When the O self-interstitial complexed with the O self-interstitial (O_i–O_i) in monoclinic HfO2 (q = +2, point group C1) is calculated with r2SCAN meta-GGA, the mean distance from O to 2 O neighbours (for the defect's O with the shorter distance to its nearest O, 96-site cell, one k-point) is 1.482 Å, the bond length O-O (the 2nd shortest at the defect, 96-site cell, one k-point) is 1.488 Å and the total magnetic moment (spin contribution) is 0 μ_B. When the reaction Al(CH3CH(CH2)CH3)* + H* → Al* + CH3CH(CH3)CH3* on Al-terminated θ-CuAl2(001) is calculated with optB88-vdW//rev-vdW-DF2 (remark: the same calculation in rev-vdW-DF2 missed its lab check; a lower minimum lies just before the saddle), the activation energy Ea (reference: reactants adsorbed separately) is 1.33 eV. We ran PBE0-D3(BJ) on the gas-phase reaction ZrF4(NH3) → ZrF4 + NH3 (remark: not checked against measurements) and found that its bond dissociation enthalpy (BDE) at 298 K is 89.8 kJ/mol and its reaction entropy change at 298 K, 1 bar is 126 J/(mol K). When an Al vacancy at the coherent (111) twin boundary in Al3Sc [No. 221] (mirror-related twin domains) is calculated with r²SCAN (VASP), the relaxation volume at a bulk-like site far from the fault plane is -0.4 Å^3. When a surface Ni atom (bonded to H and 4 Si, and to Si of the adsorbate; 0.1 Å above the adsorbate-free surface's top heavy atom) beside reacted SiH2 (split into SiH (on Ni and Si) and H (on Ni)) on bare, unpassivated NiSi(010) (space group No. 62, Pnma setting, b shortest) (adsorbed at a surface density of 0.89 × 10¹⁴ per cm²) is calculated with RPBE ΔSCF on r²SCAN+rVV10 geometries (remark: its lab check passed, but had no case like this; the thin slab distorts; the surface is metastable, as it has a lower form; its calibration, in a metal, may not carry over; other products may be lower), the Ni 2p3/2 BE (vs. EF, one-point calibration to experiment) is 853.45 eV. We ran harmonic transition-state theory on optB88-vdW//rev-vdW-DF2 on the reaction CoCp2* + O* → Co(cyclo[CCHCHCHCH])(Cp)* + OH* on Co(0001) (remark: the same calculation in rev-vdW-DF2 missed its lab check on barriers) and found that its lg(kf/s⁻¹) at 200 °C, site-normalised, unit coverages is 4.1, its lg(kf/s⁻¹) at 300 °C, site-normalised, unit coverages is 5.6, its lg(kf/s⁻¹) at 400 °C, site-normalised, unit coverages is 6.6 and its log10 of the backward rate constant in site⁻¹ s⁻¹ at 300 °C and unit coverages is -4.7. We ran LAK ΔSCF on r²SCAN geometries on an O atom (neighbours In at 2.17 Å (which has 4 O), In at 2.20 Å (6 O), In at 2.21 Å (5 O), In at 2.42 Å (5 O); 2.63 Å from the defect) at an O vacancy (charge 0; the missing O was bonded to 3 In; nearest metals In at 1.8 Å, In at 2.2 Å, In at 2.3 Å, In at 2.8 Å and Ga at 3.8 Å) in amorphous indium gallium oxide with an atomic In:Ga ratio of 3:1 (remark: not checked against measurements; a learned potential made the glass) and found that its O 1s chemical shift in binding energy, referenced to the average of all O sites in the defect-free film is -0.07 eV. We ran optB88-vdW//rev-vdW-DF2 on the reaction Al(CH3CH(CH2)CH3)I2* → Al(CH3CH(CH2)CH3)I* + I* on Al-terminated Al3Ti(110) (remark: this method puts whole depositions too far uphill; an adsorbate has partly split) and found that its ΔEr (each adsorbed species calculated separately) is 0.05 eV. We ran DFT (PBEsol) on the perovskite polymorph of SrZrO3 (equilibrium Pnma lattice, pseudocubic a, b, c from shortest to longest, single domain under constant strain at 0 K) and found that its static εr (E ∥ a) is 39.5, its static dielectric constant along b is 36.2 and its c-axis static dielectric constant is 36.2. When the gas-phase dissociative electron attachment e⁻ + BMe2(NCO) → BMe2⁻ + NCO is calculated with B2GP-PLYP-D3(BJ)//ωB97X-D3(BJ) (remark: not checked against measurements), the thermodynamic energy threshold E_thr at 0 K is 5.98 eV. We ran transition-state theory on rev-vdW-DF2//r²SCAN+rVV10 (no better than guessing on published processes) on the initial uptake of bis(tert-butylimido)bis(dimethylamido)molybdenum after the inhibitor butanal (100 Pa; a layer with a one-molecule gap in each cell wherever it stays) on bare W(110) versus amorphous Si3N4 with 4.3 NH2 and 4.3 NH per nm² (precursor at 10 Pa) (remark: this method missed its lab check on sticking probabilities; first steps on ideal surfaces, not a film's selectivity; one patch of a glass that a learned potential made; the limits are for a further step that takes 1 s or no time; the slab has a lower form; this approach missed its lab check on selectivity; uptake on W(110) is rough) and found that its lower limit of log10 of the uptake-rate ratio W(110)/Si3N4 at 350 °C is -13.9 and its upper bound on log10 of the uptake-rate ratio, W(110) to Si3N4, at 350 °C is -11.8. We ran PBEsol on HSE06 geometries on a Si vacancy complexed with a F substitutional on C (VSi–FC) in 4H-SiC (4H polytype, charge +1, spin 1, on the hexagonal site of Si and the quasi-cubic site of C, about Cs symmetry, nucleus: Si with 4 C at 1.83 to 1.90 Å, 1.83 Å from the atom with the most spin, mean of 2 alike, the lower in isotropic coupling's size of 2 such) and found that its Voronoi spin population of the atom is 0.016 electrons. When a Pb substitutional on Al (PbAl) in α-Al2O3 is calculated with G0W0 from r²SCAN + r²SCAN relaxation energies (remark: spin-orbit coupling matters here, and is left out; the host's gap may be too narrow; not converged with the cell's size; not checked against measurements), the E(+/0) - E_VBM is 4.71 eV and the E(0/−) - E_VBM is 4.90 eV. When the gas-phase ion-pair formation e⁻ + WO2I → WO2⁺ + I⁻ + e⁻ is calculated with ωB97M-V//ωB97X-D3(BJ) (remark: not checked against measurements), the thermodynamic energy threshold E_thr at 0 K is 9.24 eV. When WF6/AlN(10-10), clean surface (undissociated, 1.08 molecules/nm²) is calculated with HSE06-D3//r²SCAN+rVV10 (remark: not checked against measurements; partly dissociated, with a bond stretched by over 18%; at best metastable, as a reacted form is lower in r2SCAN+rVV10), the Ead (negative values indicate attraction to the surface) is -4.01 eV. We ran HISS on an Au interstitial defect (Au_i) in low quartz (SiO2) (M_tot = 0 μ_B at q = +1, M_tot = 1 μ_B at q = 0) (remark: one charge is never the lowest (negative U)) and found that its configuration coordinate displacement ΔQ for the +1/0 transition is 7.48 amu^½ Å and its largest single-atom relaxation between charge states +1 and 0 is 0.44 Å. When the Σ13 (320)[001] symmetric tilt grain boundary in fcc Ir is calculated with RPBE (remark: not checked against measurements), the ideal work of separation is 3.72 J m-2. When the gas-phase dissociative ionization e⁻ + BMe(NH3) → BMe⁺ + NH3 + 2 e⁻ is calculated with ωB97M-V//ωB97X-D3(BJ) (remark: not checked against measurements), the thermodynamic energy threshold E_thr at 0 K is 9.10 eV. We ran r²SCAN+rVV10 on layered hexagonal (held flat) Al0.67Sc0.33N with La on 8.33% of the cation sites (clamped to the wurtzite phase's (0001) plane at +2% biaxial strain, one quasi-random Al28Sc16La4N48 cell) and found that its mean Bader net atomic charge on aluminum is 2.50 e, its mean Bader net atomic charge on scandium is 1.86 e, its mean Bader net atomic charge on lanthanum is 1.74 e and its mean Bader net atomic charge on nitrogen is -2.23 e. When the isolated neutral H–Ta diatomic system (lowest-energy spin-unrestricted solution found) is calculated with scalar-relativistic r²SCAN, the ⟨S²⟩ at 0.3 Å is 12, the ⟨S²⟩ at 0.35 Å is 12, the ⟨S²⟩ at 0.4 Å is 12, the ⟨S²⟩ at 0.45 Å is 6.02, the ⟨S²⟩ at 0.5 Å is 6.01 and the ⟨S²⟩ at 0.6 Å is 2.01. When the isolated neutral Na–Tl diatomic system (positive sign corresponds to δ+ on Tl, lowest electronic state obtained) is calculated with scalar-relativistic r²SCAN, the μ at 0.6 Å separation is -0.89 D, the μ at 0.7 Å separation is 0.14 D, the μ at 0.8 Å separation is 0.35 D, the μ at 0.9 Å separation is -2.69 D, the μ at 1 Å separation is -1.59 D and the μ at 1.1 Å separation is -4.00 D. We ran ωB97M-V//r²SCAN+rVV10 on the reaction Y* + F* + SiCl4(g) → YCl* + SiFCl3(g) at a top Y atom (originally bonded to 3 O and 3 F) on fluorinated bixbyite Y2O3(111), with 3.1 F per nm² (1.94 nm² cell) (remark: not checked against measurements) and found that its reaction energy for uptake of the ligand is -0.54 eV. We ran r2SCAN meta-GGA on an asymmetric 72° grain boundary in hexagonal close-packed ruthenium with boundary planes (13 -9 -4 1)/(-12 5 7 9) and found that its area-normalized excess volume is 0.28 Å and its nearest-neighbor Ru-Ru distance (shortest) is 2.37 Å. When gaseous GeMe3(tBu) (name: (tert-butyl)trimethylgermane) is calculated with ωB97M-V without VV10//ωB97X-D3(BJ) (remark: not checked against measurements), the rotationally averaged electronic polarisability in the static limit is 17.7 Å^3. We ran r²SCAN on r²SCAN+rVV10 geometries on an unsupported (111) nanosheet comprising 5 cationic layers of orthorhombic Pca21-Hf0.5Zr0.5O2 (polar axis c, Hf and Zr in alternate planes, in-plane lattice relaxed, with areas as cut, with 1 × (OH⁻ added on the positive face and H⁺ added on the negative face) per 45 Å² cell) (remark: not checked against measurements) and found that its surface formation energy (mean of both faces, relative to the crystal and free H2O at 0 K) is 0.96 J m-2, its relative energy (references: bulk monoclinic P21/c and free H2O, 0 K) is 326.5 meV per cation, its parent bulk phase energy with the monoclinic (P21/c) bulk set to zero is 54.6 meV per cation and its H2O uptake energy of the bare film, normalised to the number of charge pairs placed on its faces (negative if favourable) is -2.455 eV. We ran HSE06 on r²SCAN+rVV10 geometries on wurtzite Ga0.75Sc0.25N doped with 16.7% Lu on the cation sites (fully relaxed Ga28Sc12Lu8N48 supercell, one special quasi-random structure) (remark: this method missed its lab check) and found that its calculated Eg (counting any defect levels) is 3.49 eV. We ran r²SCAN+rVV10//rev-vdW-DF2 on the reaction Co(iPr-amd)2* → Co(CH3CH(CH2)NC(CH3)NCH(CH3)CH3)(iPr-amd)* + H* on Al/Co-terminated CoAl(110) (iPr-amd: N,N'-diisopropylacetamidinate) (remark: the same calculation in rev-vdW-DF2 missed its lab check; the energy of spin polarization is rev-vdW-DF2's; the program warned about an electronic state; may be off by tenths of an eV, from the treatment of spin; may be bound too weakly, as this method favours another spin; may be too high, as its change with spin is borrowed; the slab's lower magnetic state isn't used) and found that its ETS − EIS, with the adsorbed reactant as initial state is 0.13 eV. When wurtzite GaN with Zn on 8.33% of the cation sites and Ti on 8.33% of the cation sites (stress-free, one quasi-random Ga40Zn4Ti4N48 cell) is calculated with DFT-LDA (remark: not checked against measurements), the unit-cell edge length a is 3.169 Å and the c-axis lattice parameter is 5.137 Å. When Si3Ge (P-4m2) with Sb on 3.12% of the Ge sites (3.8×10²⁰ cm⁻³) (ordered alloy, periodic array of neutral dopants, at the undoped r2SCAN lattice, no spin-orbit coupling) is calculated with TASK on r²SCAN geometries (remark: not checked against measurements; the sampled k-points may miss some valleys), the Fermi level position above the CBM (pristine host, same electron density, compensating jellium) is 0.350 eV. When O atom loss from gaseous TeOBr2 to form TeBr2 is calculated with PBE0-D3(BJ)//ωB97X-D3(BJ) (remark: not checked against measurements), the bond cleavage energy at 0 K is 3.49 eV. We ran RPBE//rev-vdW-DF2 on the surface step cyclo[CH(SiH2)CHCHCHCH]* → cyclo[CH(SiH)CHCHCHCH]* + H* on the Si-terminated C54-TiSi2(111) surface and found that its ETS − EIS, with the adsorbed reactant as initial state is 0.26 eV. When the loss of H⁻ from RhH(PF3)3 on gas-phase electron attachment to leave neutral Rh(PF3)3 is calculated with PBE0-D3(BJ)//ωB97X-D3(BJ) (remark: not checked against measurements), the thermodynamic energy threshold E_thr at 0 K is 2.47 eV.